Calculated properties

## MnIrCoGe in F-43m, cubic
TPSS results
formation enthalpy: -0.31 eV atom⁻¹